r2SCAN run on (001)-oriented MnPt4 surface (space group C2/m) finished: molecular H2 adsorption energy (DFT, r2SCAN) = -0.10 eV
r2SCAN run on (130)-oriented Sb2TeTh3 surface (space group Immm) finished: molecular H2 adsorption energy (DFT, r2SCAN) = -0.19 eV
r2SCAN run on (100)-oriented K2O4SnZn surface (space group I-4) finished: molecular H2 adsorption energy (DFT, r2SCAN) = -0.16 eV
r2SCAN run on Ru5Os3PdPt (space group R-3m), (0001) surface finished: molecular H2 adsorption energy (DFT, r2SCAN) = -0.26 eV